DFT results

crystal	system	functional	remark	result
C on O's site near the interface of amorphous HfO2 on amorphous In3GaZn2O8	2.5 Å into the amorphous In3GaZn2O8 from interface 1	TASK	one site in one model; one charge is only metastable; the glass itself may hold the carrier; includes a wider rearrangement of the stack; the same calculation in HSE06 missed its lab check	thermodynamic transition level ε(+1/0) relative to the valence band maximum of amorphous In₃GaZn₂O₈ 2.14 eV
O interstitial near the amorphous Al₂O₃/amorphous In₃GaZn₂O₈ interface	3.4 Å into amorphous In₃GaZn₂O₈ from interface 2, bonded to 1 In + 1 O + 1 Zn at charge 0 and to 1 In + 2 Zn at charge -2	TASK	one site in one model; a metastable level in HSE06; the glass itself may hold the carrier; the same calculation in HSE06 missed its lab check	thermodynamic transition level ε(0/-1) relative to the valence band maximum of amorphous In₃GaZn₂O₈ 0.92 eV